| Crystal | Case | Method | d_min(H_molecule–W_surface) [Å] | Δz of the precursor's Hf from the undisturbed layer's top heavy atom, positive above it [Å] | Total Bader charge of the adsorbed molecule [e] |
|---|---|---|---|---|---|
| bare W(110) surface | tetrakis(dimethylamido)hafnium adsorbed on a full inhibitor layer of (dimethylamino)dimethyl(octyl)silane (bound by SiMe2(nOct)(NMe2) → SiC11H26N* + CH3*; 1.3 per nm²), less one molecule per cell,, 1.48 nm² cell | r2SCAN+rVV10 | 2.40 | 1.5 | -0.02 |